Computed values

crystal, space group, theory, calculated band gap E_g [eV]
HgPbSe2, No. 122, GW (G₀W₀@HSE06), 1.83
C3H9Br2ITe, No. 15, PBEsol0, 3.84